DFT results

Calculations on polar orthorhombic (Pca21) HfO₂ with Lu on 6.25% of the cation sites and Ta on 6.25% of the cation sites (fully relaxed, one Hf₂₈Lu₂Ta₂O₆₄ special quasirandom structure (SQS), single-domain, x_1 along the long axis and x_3 along P, with P referenced to fluorite) with PBEsol (remark: not checked against measurements) yield a piezoelectric tensor component d33 of -2.0 pm/V, a piezoelectric tensor component d31 of -2.9 pm/V, a piezoelectric tensor component d32 of -1.8 pm/V, a piezoelectric tensor component d15 of -2.5 pm/V, a piezoelectric tensor component d24 of 7.9 pm/V and an effective thin-film piezoelectric constant d33,f, clamped in plane, along c of -3.46 pm/V.
Calculations on the bound H–vacancy pair, with the vacancy on the C site, in cubic TaC (Fm3̄m, No. 225) with r2SCAN (remark: not checked against measurements) yield a log₁₀ cv for 50% H trapping at 100 °C (cv in vacancies per host atom) of -28.8, a log₁₀ cv for 50% H trapping at 400 °C (cv in vacancies per host atom) of -16.0 and a log₁₀ cv for 50% H trapping at 800 °C (cv in vacancies per host atom) of -10.2.
Calculations on the gas-phase dissociative electron attachment e⁻ + ZrCl2(OiPr) → ZrCl(OiPr) + Cl⁻ with ωB97M-V//ωB97X-D3(BJ) (remark: not checked against measurements; a ground state's spin is unsure) yield a thermodynamic energy threshold E_thr at 0 K of 1.85 eV.
With r²SCAN on PBEsol geometries, we obtain for randomly placed Os vacancies in Os2Al3 (I4/mmm) (6.0 per 100 lattice sites, or 15% of the Os sites) a density of states at the Fermi level of 0.30 states/(eV atom).
With r²SCAN+rVV10//rev-vdW-DF2, we obtain for the reaction cyclo[C(CHCH2)CHCHCHCH]* + O* → cyclo[C(CHCH)CHCHCHCH]* + OH* on Ir(111) (remark: not checked against measurements) a ΔrE for separately adsorbed species of 0.24 eV.
Calculations on InP (F-43m) with Ge replacing 1.56% of the P atoms (3.1×10²⁰ cm⁻³) (ordered doping with neutral centers, lattice parameters constrained to undoped r2SCAN+rVV10 values, excluding spin-orbit coupling) with TASK on r²SCAN geometries (remark: not checked against measurements; its carriers are neither clearly free nor bound) yield a band velocity relative to the undoped band's (corrected for the array's band folding, valence band, at the level that one hole per dopant would reach) of 0.84, a retained unfolding weight (valence band, at the level for 1 hole per dopant) of 63 %, a share of the band on Ge (valence band, at the level that one hole per dopant would reach) of 12 % and a share of the band on the replaced atom before doping (valence band, at the level that one hole per dopant would reach) of 1.2 %.
Calculations on the CH₂CCHC + O → CHCCHC + OH reaction with all species adsorbed on Ru(0001) with RPBE//rev-vdW-DF2 (remark: not checked against measurements) yield a ΔrE for separately adsorbed species of 0.48 eV.
Calculations on the gas-phase silylation Ta((CH3)3CN)(N(CH3)2)3 + SiH4 → Ta((CH3)3CN)(N(CH3)2)2(SiH3) + HN(CH3)2 with ωB97M-V//ωB97X-D3(BJ) (remark: not checked against measurements) yield a singlet TS enthalpy relative to isolated reactants (T = 298 K) of 123.5 kJ mol⁻¹.
Calculations on Si-C bond breaking by NH₂O⁻ in the water-solvated Si(OH)₃-CH₃ cluster model of a low-permittivity organosilicate (plus 3 explicit H2O, etchant conc. 1 M, proceeding associatively) with LC-ωPBE-D3(BJ)/SMD//B3LYP-D4 (remark: this method missed its lab check; the change with temperature is unreliable; B3LYP-D4 and ωB97M-V disagree, so the saddle may be misplaced) yield a log₁₀(k_TST/s⁻¹) per bond (80 °C, [etchant] = 1 M) of -8.8.
Calculations on orthorhombic CaPdPb (Pnma, No. 62) (crystal structure from r2SCAN, cell edges b, a, c in order of increasing length) with HSE06 + Boltzmann transport with a constant mean free path (remark: not checked against measurements) yield a transverse orbital magnetoresistance Δρ/ρ at Bλ = 100 T nm (averaged over three axes) of 2.2 %, a transverse orbital magnetoresistance Δρ/ρ at Bλ = 1000 T nm (averaged over three axes) of 45 %, a longitudinal orbital magnetoresistance Δρ/ρ at Bℓ = 100 T nm, averaged over three axes of 0.72 % and a longitudinal orbital magnetoresistance Δρ/ρ at Bℓ = 1000 T nm, averaged over three axes of 14 %.
With HSE06 ΔSCF on r²SCAN+rVV10 geometries, we obtain for a surface Zn atom (bonded to 4 O; 1.3 Å below the adsorbate-free surface's top heavy atom; one of 2 alike) beside the adsorbed product of the step O-ZnEt* + O3 → O-Zn(OOOEt)* (earlier: ZnEt2 binds at O-H and loses Et as C2H6) on (0001)-oriented wurtzite-phase ZnO, surface-hydroxylated to 5.6 bridging OH groups/nm² (adsorbed at a surface density of 0.92 × 10¹⁴ per cm²) (remark: its lab check passed, but had no case like this; the slab has an unscreened polarization field; the slab's own field lowers the top's lines by roughly 0.2 eV against the substrate's; the product may have lower forms) a ΔEB(Zn 2p3/2) relative to the substrate line of 0.48 eV.
With scalar-relativistic Hartree-Fock, we obtain for the fluorine–iodine neutral-atom pair in isolation (lowest electronic state found, relative to the separated-atom limit) (remark: not checked against measurements) an interaction energy ΔE_int at 0.5 Å of 941.9 eV, an interaction energy ΔE_int at 0.6 Å of 537.8 eV, an interaction energy ΔE_int at 0.7 Å of 328.8 eV, an interaction energy ΔE_int at 0.8 Å of 208.3 eV, an interaction energy ΔE_int at 0.9 Å of 129.5 eV and an interaction energy ΔE_int at 1 Å of 77.79 eV.
Calculations on an O atom (neighbours Ga at 1.80 Å (which has 3 O), In at 2.16 Å (5 O), In at 2.18 Å (6 O); 2.92 Å from the defect) at an O vacancy (charge +1; the missing O was bonded to 2 In and 1 Ga; nearest metals Ga at 1.7 Å, In at 1.9 Å, In at 2.4 Å, Zn at 3.2 Å and Zn at 3.3 Å) in amorphous InGaZnO4 (cooled at 3 K/ps) with r2SCAN (remark: a learned potential made the glass; this form is never the stable one in HSE06) yield a s-orbital spin population in the atom's PAW sphere of 0.004 electrons and a p component of the local spin magnetization in the PAW sphere of 0.063 electrons.
Calculations on cubic AlAs (F4̄3m, No. 216) (shear plane (111), shear direction [112̄], remaining stresses zero) with r2SCAN yield a ΔV/V0 at shear strain γ = 1.4% of 0.0 %, a ΔV/V0 at shear strain γ = 3.5% of 0.0 %, a ΔV/V0 at shear strain γ = 7% of -0.1 %, a ΔV/V0 at shear strain γ = 10.5% of -0.3 %, a ΔV/V0 at shear strain γ = 14% of -0.6 % and a ΔV/V0 at shear strain γ = 17.5% of -1.0 %.
Calculations on a C atom (bonded to 3 H and N; one of 2 alike) of intact adsorbed HNMe2 on pristine copper (111) substrate (adsorbed at a surface density of 1.14 × 10¹⁴ per cm²) with r²SCAN on r²SCAN+rVV10 geometries yield a ground-state Bader charge of C of 0.32 e, a Bader charge of C with the core hole (hole charge included) of -0.80 e and an adsorbate Bader electron gain in the core-hole state (overstates charge transfer) of 0.36.
With LAK on r²SCAN geometries, we obtain for a Ga atom (bonded to 4 O and 1 H; to 4 O without the defect; 1.96 Å from the defect) at interstitial H (charge -1; as H on metal; nearest metals Ga at 1.6 Å, Ga at 2.0 Å, Ga at 2.7 Å, Ga at 2.8 Å and Ga at 3.2 Å) in non-crystalline Ga₂O₃ (remark: such values missed their lab check; a learned potential made the glass; usually not the lowest form at this charge; the sign means little, as η is near 1) a ⁷¹Ga C_Q of -14.5 MHz.
With r²SCAN+rVV10, we obtain for Ge-alloyed polar Pca2₁ Hf₀.₅Zr₀.₅O₂ with Ge on 6.25% of cation sites ((111) film, equibiaxial strain +2%, one SQS realization, cell contents Hf₁₅Zr₁₅Ge₂O₆₄) an ECN(Ge) of 5.6, an average first-shell bond length of Ge of 1.922 Å, an ECN(Hf) of 6.3, an average first-shell bond length of Hf of 2.119 Å, an ECN(Zr) of 6.4 and an average first-shell bond length of Zr of 2.141 Å.
With ωB97M-V//r²SCAN+rVV10, we obtain for Al(NMe2)3 adsorbed on α-quartz SiO2(0001) with 9.7 geminal silanols per nm² (coverage 0.70 per nm², reacted: AlC6H20N3 (with H2 from the surface, on O)) (remark: the same calculation in r2SCAN+rVV10 missed its lab check; counts from the monomer, though the vapour can be largely dimers; other products may be lower) an adsorption energy with surface reaction, referenced to the gas-phase molecule (exothermic negative) of -2.43 eV.
With PBEsol ΔSCF on r²SCAN+rVV10 geometries, we obtain for a C atom (bonded to 3 H and N; one of 10 alike) of gaseous pentakis(dimethylamido)niobium (Nb(NMe2)5) (isolated, in vacuum) (remark: its lab check passed, but lacked some of these elements) a C 1s core ionization energy (vacuum-level reference, calibrated using one measured peak) of 290.54 eV and a C 1s BE shift from C with 4 bonded H neighbors in CH₄ vapor of -0.30 eV.
With HSE06, we obtain for interstitial H in Si2N2O (Cmc21) (in the lowest form on its migration path) (remark: a rival form or path lies close; not checked against measurements) a P_min (q = -1, EF at VBM), lowest principal value of the elastic dipole tensor Pij (P > 0 for expansion) of -0.2 eV, an elastic dipole tensor, middle principal component, q = -1, EF at VBM, positive if the defect expands the lattice of 4.0 eV and an elastic dipole tensor, max. principal value (q = -1, EF at VBM, > 0 for expansion) of 11.1 eV.
With r²SCAN+rVV10, we obtain for scandium-doped tetragonal ZrO₂ (space group P42/nmc) with Sc on 6.25% of its cation sites and compensating vacancies on 1.56% of its O sites (film constrained in plane to the (111) net of the polar phase, biaxially strained by +3%, own lowest-energy orientation, alloy modeled by one Zr₃₀Sc₂O₆₃ SQS) (remark: this method missed its lab check; the polar phase is strongly distorted; the tetragonal cell is distorted, and is tetragonal only on average) a ΔE relative to the polar Pca2_1 film of -9.7 meV per formula unit.
Calculations on monoclinic (P21/c) HfO2 with Sn on 3.12% of the cation sites and uncompensated vacancies on 1.56% of the O sites (stress-free, one quasi-random Hf31SnO63 cell) with HSE06 on r²SCAN+rVV10 geometries (remark: not checked against measurements) yield a top of the occupied states relative to that of the polar Pca2_1 phase, anion-aligned of 0.03 eV and a ΔE_CBM vs polar Pca21 phase (anion alignment) of -0.08 eV.
With rev-vdW-DF2, we obtain for the band of the C-C stretch of CH bonded to two C and Hf (mixed with the C-C stretch of CH bonded to two C; bend of CH bonded to two C and Hf; the 3rd highest in wavenumber of 4 such; one mode per cell) at the reacting site after the step O-H* + Hf(MeCp)2Me(OMe) → O-Hf(MeCp)2(OMe)* + CH4 on hydroxylated α-Al₂O₃(0001) (15.3 bridging OH/nm²) (computational cell 1.4 nm² in area) (remark: not checked against measurements; the product may have lower forms) an IR intensity per cell with the field normal to the surface of 0.5 km/mol.
Calculations on intact adsorbed aniline on bare Al(111) (coverage 0.91 per nm²) with r²SCAN on r²SCAN+rVV10 geometries yield a post-adsorption work function φ of 3.27 eV.